DFT results

We ran r2SCAN+rVV10 on the sodium technetium bromide NaTc₁₂Br₂₅ (P1̄) and found that its closest Tc–Tc contact distance is 2.14 angstrom, its shortest Tc–Br bond length is 2.46 angstrom and its shortest Na–Br bond length is 2.97 angstrom.
When the scandium cobalt germanide Sc₄CoGe₈ (Pmm2) is calculated with r2SCAN, the shortest Co–Ge bond length is 2.24 angstrom, the closest Ge–Ge contact distance is 2.53 angstrom and the shortest Sc–Ge bond length is 2.82 angstrom.
When Mn3Fe8Si5 (Pm-3m) is calculated with r2SCAN, the shortest Fe–Si bond length is 2.36 angstrom and the shortest Mn–Fe bond length is 2.41 angstrom.
We ran r2SCAN on the sodium neptunium sulfide Na₅NpS₅ (C2/m) and found that its shortest Np–S bond length is 2.59 angstrom and its shortest Na–S bond length is 2.68 angstrom.